When monoclinic Er2Al3Si2 in No. 12 is calculated with r²SCAN, the Er 5d electron count per atom (filled states) is 2.5, the normalized first moment of the occupied Er 5d projected density of states about E_F is -2.58 eV, the Al 3p electron count per atom (filled states) is 2.0, the normalized first moment of the occupied Al 3p projected density of states about E_F is -3.80 eV, the Si 3p electron count per atom (filled states) is 2.9 and the normalized first moment of the occupied Si 3p projected density of states about E_F is -3.68 eV.

We ran r²SCAN on tetragonal LaMnIrSi2 in No. 119 and found that its volume is 17.7 Å³/atom.

When rhombohedral Au4SnP10 in No. 160 is calculated with r²SCAN, the color coordinate L* is 73, the a* value is -1, the yellowness (b*) is 0.00 and the chroma (C*_ab) is 1.

We ran r²SCAN on monoclinic Ba5Ag2F12 in No. 12 and found that its V_zz(Ag) is -5.96 ×10²¹ V/m² and its electric field gradient asymmetry η at the silver nucleus is 0.24.

We ran r²SCAN on tetragonal Y5Fe2Cu in No. 140 and found that its density of electronic states at ε_F is 0.84 per eV per atom.

We ran r2SCAN+rVV10 on K2S3 in Cmc21 and found that its bulk modulus B_0 is 22 GPa.

When monoclinic La4SiTeS2 in No. 10 is calculated with r2SCAN+rVV10, the mean interband ε″ (800–2500 nm) is 8.6.

When hexagonal Sr2Pt in No. 189 is calculated with r²SCAN, the color coordinate L* is 77, the a* value is 1, the yellowness (b*) is 25 and the chroma (C*_ab) is 25.

We ran r²SCAN on tetragonal Sc4Ir3Zn in No. 139 and found that its average Sc Bader charge is 1.60 e, its average Ir Bader charge is -1.92 e and its average Zn Bader charge is -0.64 e.

When ScNi2Sn in P63/mmc is calculated with r²SCAN, the average Sc Bader charge is 1.59 e, the average Ni Bader charge is -0.77 e and the average Sn Bader charge is -0.05 e.

When Ba4MgAu3 in Pmm2 is calculated with r²SCAN, the density of electronic states at ε_F is 0.72 per eV per atom.

When monoclinic CdSb2S4 in No. 12 is calculated with r2SCAN+rVV10, the energy above the ground-state hull is 26 meV per atom, the cohesive energy per atom is 3.17 eV per atom, the density is 4.27 g/cm³ and the DFT+SOC formation energy is -0.419 eV per atom.